Simulation summary

We ran DFT-r2SCAN on a neutral Pm-site vacancy in PdPmTh2 (Cmcm) (Pm-rich conditions) (remark: ends as Th on Pm's site beside a vacancy of Th) and found that its energy of formation is 2.32 eV.

We ran DFT-r2SCAN on a neutral La-site vacancy in La6Mg23P (Fm-3m) (La-rich conditions) (remark: ends as Mg on La's site, 4.4 Å from a vacancy of Mg) and found that its energy of formation is 2.43 eV.

When a neutral Sr-site vacancy in O3Sn2Sr (Pcca) (Sr-rich conditions) is calculated with r²SCAN+rVV10 (remark: ends as Sn on Sr's site beside a vacancy of Sn), the energy of formation is 4.75 eV.

When a neutral C-site vacancy in 19H-CSi (P3m1) (under C-rich growth conditions, 1a site at x = 0, y = 0, z = 0.93) is calculated with DFT-r2SCAN, the energy of formation is 4.90 eV.

When a neutral Sb vacancy in hexagonal GeSb2Te4 (R-3m) (Sb-rich) is calculated with r²SCAN+rVV10 (remark: ends as Ge on Sb's site, 4.4 Å from a vacancy of Ge), the energy of formation is -0.03 eV.

We ran DFT-r2SCAN on a neutral Mn-site vacancy in MnPdZr2 (P4/mmm) (Mn-rich conditions) and found that its energy of formation is 1.65 eV.

We ran DFT-r2SCAN on a neutral In-site vacancy in Ag3In2O12P3 (C2/c) (In-rich conditions) (remark: ends as Ag on In's site beside a vacancy of Ag) and found that its energy of formation is 5.15 eV.

When a neutral Si-site vacancy in Ag2BeSiTe4 (I-4) (Si-rich conditions) is calculated with r²SCAN+rVV10 (remark: ends as Be on Si's site, 4.2 Å from a vacancy of Be), the energy of formation is 1.95 eV.